First-principles data

Q: What does DFT-LDA give for PtRhGe in F-43m?
A: The V/N is 16 Å³ per atom.